* Ti3Cu7 [C2/m]: PBEsol DOS within ~0.2 eV of EF 0.981 states/eV per atom
* Co1 O6 Os1 Sr2 [I4/m, tetragonal]: BEEF-vdW DOS within ~0.2 eV of EF 0.910 states/eV per atom, spin polarization ratio near the Fermi energy 12.21 %, max. atomic spin moment ms 2.636 Bohr magnetons
* Pd1 Pt4 [C2/m, monoclinic]: PBEsol volume 14.9 A^3/atom
* IrCu3Al3 [R3m]: PET-MAD-S 1.6 (machine-learned potential) heat of formation -0.12 eV atom⁻¹
* O4 S3 Y4 [Amm2, orthorhombic], 4.5 GPa: r2SCAN directionally averaged hole effective mass (harmonic mean) 0.907 m0
* 2H-TaSe2 [P63/mmc], +1.2% uniaxial strain along [1-100]: HSE06+D3(BJ) theoretical VBM–CBM gap 0.00 eV [lab value: unstrained TaSe2 (2H, P63/mmc): band gap = 0 eV (a metal, no gap)]
* Pt [Fm-3m], -3.6% uniaxial strain along [001]: LDA DOS within ~0.2 eV of EF 1.809 states/eV per atom, Fermi-surface average of vF 4.203 10⁵ m/s
* BaAsBS4 [C2/m]: PET-MAD-S 1.6+D3(BJ) (machine-learned potential) K0 28 GPa